Simulation summary

Crystal  Functional  Remark  Site-to-site variation (standard deviation) of the +2/0 defect level [eV]  Site-to-site standard deviation of the +2/0 thermodynamic transition level, allowing any energy-lowering hop in each charge state [eV]
doubly H-occupied O vacancy in low-density a-InGaZnO$_{4}$, ρ = 5.24 g cm⁻³  HISS  a learned potential made the glass; not checked against measurements  0.13  0.28